[r²SCAN+D3(BJ)-ATM] VZn3 in P63/mmc: net magnetic moment = 0.29 μB per atom
[DFT (r2SCAN)] Pb2Mn in I4/mcm, No. 140, +4.5% shear, axes [110] and [001]: net magnetic moment = 0.00 μB per atom
[DFT (r2SCAN)] Ni7Ge in Fm-3m: net magnetic moment = 0.47 μB per atom
[hybrid DFT (HSE06)] Ni8Co in I4/mmm, No. 139: net magnetic moment = 0.94 μB per atom
[DFT (LDA)] Cu4Co in C2/m, No. 12: net magnetic moment = 0.28 μB per atom
[r²SCAN+rVV10] Au3Mn2Mg in P4/mmm, No. 123 (remark: not the ground state): net magnetic moment = 1.44 μB per atom
[r²SCAN-L] In2CrSbO8 in Cmmm, No. 65: net magnetic moment = 0.08 μB per atom
[DFT (r2SCAN)] Bi2Mn2Ba in I4/mmm, No. 139, P = 0.5 GPa: net magnetic moment = 0.00 μB per atom